Sn2TiTe6 (C2/m, monoclinic) by HSE -> density of states within about 0.2 eV of the Fermi level 0.526 states/eV per atom
TiVGe (I4/mmm, tetragonal), +1% axial strain in the [100] direction by OFR2 -> density of states within about 0.2 eV of the Fermi level 0.551 states/eV per atom
BaPbZr2O6 (Imm2, orthorhombic) by r²SCAN -> volume 14.8 Å³ per atom
ZrAuGa2 (P4/mmm, tetragonal) by optB88-vdW -> volume 18.0 Å³ per atom